{"formula": "aqueous [LaF2(OH)(H2O)4]", "case": "capped octahedral, singlet", "xc": "B3LYP-D4/C-PCM with 12 explicit outer waters", "average lanthanum–fluorine bond length [Å]": 2.409, "mean La–OH bond distance [Å]": 2.446, "mean La–O(H2O) bond length [Å]": 2.677, "hydrogen-bond number NHB (donor: solute, acceptor: outer waters)": 7, "number of H-bonds accepted from outer-shell waters": 9}